Compound; Symmetry; System; Method; Remark; Result
ordered ZnSiSb0.5As1.5; C2, no. 5; -; DFT (r2SCAN); -; "largest longitudinal component of the piezoelectric stress tensor in any direction 0.13 C m⁻²; largest longitudinal piezoelectric charge coefficient 1.1 pC/N; largest shear piezoelectric strain coefficient 3.0 pC/N; absolute value of the hydrostatic piezoelectric modulus d_h 0.0 pC/N; maximum longitudinal piezoelectric voltage coefficient 9.2 mV m/N; maximum piezoelectric coupling k² for the thickness mode 0.1 %"
C14 CrBe2; -; at 600 K; DFT (r2SCAN); -; "phonon thermal conductivity along the a axis 17 W m⁻¹ K⁻¹; lattice contribution to the b-axis thermal conductivity 17 W m⁻¹ K⁻¹; lattice thermal conductivity κ_l in the c direction 20 W m⁻¹ K⁻¹"
Mn3Co8Si5; Pm-3m, no. 221; -; DFT (r2SCAN); -; "average on-site force constant of Mn 231 N/m; average on-site force constant of Co 204 N/m; average on-site force constant of Si 173 N/m"
BaLaCuSeS2; Cmcm; electrons; r2SCAN+SOC; -; "maximum power factor per unit relaxation time (PF/τ) at 300 K 4.1 ×10¹⁰ W/(m K² s); maximum power factor per unit relaxation time (PF/τ) at 600 K 11 ×10¹⁰ W/(m K² s); maximum power factor per unit relaxation time (PF/τ) at 900 K 19 ×10¹⁰ W/(m K² s)"
AgAlGeO4; I-4, no. 82; -; DFT (r2SCAN); -; "peak center of the strongest Raman line 423 1/cm; percent of the area under the Raman spectrum due to the strongest band 51; scattering efficiency of the strongest Raman line 110 ×10⁻⁹ per cm per sr; Raman scattering efficiency dS/dΩ summed over all modes 220 ×10⁻⁹ per cm per sr; average ion-clamped dielectric constant 3.05"
Sr2NbMoO6; C2/m, no. 12; -; r2SCAN+U; -; total magnetic moment per atom 0.0 μB/atom
RuP3; P-1, no. 2; -; DFT (r2SCAN); -; "vibrational free energy at 50 K 60 meV/atom; vibrational free energy at 100 K 60 meV/atom; vibrational free energy at 200 K 52 meV/atom; vibrational free energy at 298 K 37 meV/atom; vibrational free energy at 600 K -46 meV/atom; vibrational free energy at 1000 K -214 meV/atom"
Nb2V2C3; C2/m; -; DFT (r2SCAN); -; "Nb RMS displacement per axis at 0 K 0.031 angstrom; V RMS displacement per axis at 0 K 0.036 angstrom; C RMS displacement per axis at 0 K 0.050 angstrom"
Sr3AcMn2O8; Amm2, no. 38; at 300 K; r2SCAN+U; -; "phonon frequency below which 50% of the heat is carried for a grain size of 100 nm 76 1/cm; phonon frequency below which 90% of the heat is carried for a grain size of 100 nm 423 1/cm"
BaAsF; Cmcm; holes; r2SCAN+SOC; The undoped crystal's own electrons and holes change the coefficient by 10 μV/K or more up to 10²⁰ per cm³ at 300 K, up to 10²¹ at 600 K and up to 10²¹ at 900 K, and the second set's often at heavier doping and lower temperature too. Those values, of which some even have their sign reversed, hang on the overlap, and on giving electrons and holes the same relaxation time. r2SCAN can close a real gap. HSE06 gives these bands no gap; "absolute Seebeck coefficient S(T = 900 K) at doping level N = 1e+18 cm⁻³ 1 μV K⁻¹; absolute Seebeck coefficient S(T = 900 K) at doping level N = 1e+19 cm⁻³ 1 μV K⁻¹; absolute Seebeck coefficient S(T = 900 K) at doping level N = 1e+20 cm⁻³ 1 μV K⁻¹; absolute Seebeck coefficient S(T = 900 K) at doping level N = 1e+21 cm⁻³ 0 μV K⁻¹"
LaBiO3; C2/c, no. 15; -; DFT (r2SCAN); -; V/N 19 Å³/atom
NiPtSi2; P21/m, no. 11; Pt 4f7/2 level; hybrid DFT (HSE06); -; Fermi-level-referenced binding energy (BE) 71.87 eV